Calculated properties

PtMgLi2 [F-43m] by DFT-r2SCAN → D_calc 6.38 g/cm^3, cohesive energy E_c 3.18 eV per atom, D(E_F) 0.29 per eV per atom
Th3P4-type Tb3S4 by DFT-r2SCAN → D_calc 6.97 g/cm^3, formation energy ΔE_cp relative to the most competing phases 87 meV per atom, D(E_F) 0.61 per eV per atom